Crystal, Space group, Case, Functional, Remark, Result
alpha-quartz SiO2, P3221, "vacancy of Si, charge -1, spin 1/2, about C1 symmetry, nucleus: O with 1 O at 1.44 Å and 1 Si at 1.64 Å, 2.62 Å from the atom with the most spin", r²SCAN on HSE06 geometries, this charge is never the stable one; in a test radical the isotropic part was over 25% off the all-electron value, "isotropic hyperfine interaction with the oxygen-17 nucleus -29.7 MHz; oxygen-17 anisotropic hyperfine constant b, defined by A∥ = a + 2b -15.7 MHz"
surface-bound CH3Cl on aluminum-terminated Al3Ta(110), -, -, optB88-vdW//rev-vdW-DF2, the same calculation in rev-vdW-DF2 missed its lab check on binding energies, "harmonic ΔG_ads at 200 °C, 10 Pa 0.65 eV; harmonic ΔG_ads at 300 °C, 10 Pa 0.86 eV; harmonic ΔG_ads at 400 °C, 10 Pa 1.05 eV"
Cu2BaP4, Fddd, "structure optimized with r2SCAN, axes chosen so that c > b > a", HSE06 + Boltzmann transport with a constant mean free path, "not checked against measurements; its Fermi surface is small, so slight doping could change this greatly", transverse orbital magnetoresistance ratio averaged over three axes for field times mean free path of 100 T nm 2.6 %; transverse orbital magnetoresistance ratio averaged over three axes for field times mean free path of 1000 T nm 200 %; three-axis-averaged longitudinal orbital magnetoresistance at Bλ = 100 T·nm 0.071 %; three-axis-averaged longitudinal orbital magnetoresistance at Bλ = 1000 T·nm 1.3 %
Ga2O3 in the amorphous state, -, "Ga atom (bonded to 5 O at 1.88 to 2.03 Å), defect-free quenched configuration #1", r2SCAN, such values missed their lab check; a learned potential made the glass, quadrupole interaction constant C_Q of the ⁷¹Ga nucleus 9.3 MHz; η (EFG) 0.57
one Ge atom filling a single Al vacancy in the top atomic layer of the Al-terminated (110) facet of Al3Ti, -, -, rev-vdW-DF2, this method missed its lab check on pure metals, "substitutional formation energy E_form (Ge supplied by solid germanium, Al removed to solid aluminum) -0.46 eV; E_segr from a like site at 5.4 Å depth to this site (negative if exothermic) -0.37 eV"
Si, -, "Te_Si center, M_tot = 1 μ_B at q = +1, M_tot = 0 μ_B at q = 0", r2SCAN, "such barriers missed their lab check, and real ones can be far lower", "classical activation energy for electron capture at charge +1, from the CC diagram 0.31 eV; Marcus electron-capture barrier, q = +1 0.19 eV"
SiOCH/NiAl(110) interface with a thin melt-quenched SiOCH layer on CsCl-type NiAl, -, "overlayer of 61 atoms/nm², configurational average (n = 2), 93 Å² surface supercell", r2SCAN, a learned potential made the layer, "mean Al-C bond length at the interface with the substrate, added-atom bonds only 2.16 angstrom; mean Al-O bond length at the interface with the substrate, added-atom bonds only 1.84 angstrom; mean Al-Si bond length at the interface with the substrate, added-atom bonds only 2.69 angstrom; mean Ni-C bond length at the interface with the substrate, added-atom bonds only 2.17 angstrom; mean Ni-H bond length at the interface with the substrate, added-atom bonds only 1.65 angstrom"
surface-bound Si2Cl6 on silicon-terminated NbSi2(10-12), -, -, r²SCAN+rVV10//rev-vdW-DF2, the same calculation in rev-vdW-DF2 missed its lab check, "adsorption energy E_ads (negative = bound) -0.54 eV; formation energy E_f with respect to gaseous HCl, SiH4 and H2 -5.46 eV"